Task: estimate the HISS result for the (0 0 1) surface of PtBiSe (space group P213, no. 198) (6.4-Å-thick slab).
Answer: theoretical minimum vertical band gap 0.871 eV